DFT results

Crystal  Case  Theory  Remark  Initial-state O 1s binding-energy shift (relative to its element's mean in the defect-free film) [eV]  Initial-state O 1s binding-energy shift (relative to the same atom without the defect) [eV]
amorphous ternary oxide containing indium and zinc in a mole ratio of 2 to 1  O atom (bonded to 2 In and 2 Zn; 3.09 Å from the defect) at an O vacancy holding two H (charge 0; as two H on metals; the missing O was bonded to 1 In and 2 Zn; nearest metals Zn at 2.0 Å, In at 2.1 Å, Zn at 2.3 Å, In at 3.4 Å and In at 3.4 Å)  r²SCAN  not checked against measurements; a learned potential made the glass; with the core hole its sign may differ  0.04  -0.10